Calculations on Bi₄Ge₃O₁₂ [I-43d, no. 220] with MS2 yield a formation enthalpy of -1.52 eV atom⁻¹.